Computed values

Crystal	Case	Theory	Remark	Result
Cu (111), bare	reaction C12H28NSi* + H2O → SiMe2(nOct)(NMe2) + OH* at a full inhibitor layer of (dimethylamino)dimethyl(octyl)silane (bound by SiMe2(nOct)(NMe2) → SiC12H28N* + ½ H2; 1.3 per nm²), 1.48 nm² cell, gas at 10 Pa	transition-state theory on rev-vdW-DF2//r2SCAN+rVV10	r2SCAN+rVV10 missed its lab check on layers' densities and losses; crowded by its periodic images	log10 of the net rate per site in s⁻¹ at 150 °C, for this reaction in the absence of competing ones -6.4; log10 of the net rate per site in s⁻¹ at 250 °C, for this reaction in the absence of competing ones -5.0; log10 of the net rate per site in s⁻¹ at 350 °C, for this reaction in the absence of competing ones -3.9; log10 of the net rate per site in s⁻¹ at 450 °C, for this reaction in the absence of competing ones -3.2
TiN(111) surface with a full O monolayer at bulk-continuation N sites, one in three O present as O-H	reaction O-[C6H11]* + HfCl4 → O-HfCl3* + [C6H11]Cl at a full inhibitor layer of 3-hexyne (bound by hexyne + H* → C6H11*; 3.1 per nm²), less one molecule per cell,, 1.62 nm² cell, gas at 10 Pa	transition-state theory on rev-vdW-DF2//r2SCAN+rVV10	not checked against measurements; from a constrained structure, not a true saddle; with estimated vibrations	log10[k(250 °C)/s⁻¹] for the adsorbed precursor state reacting -24.2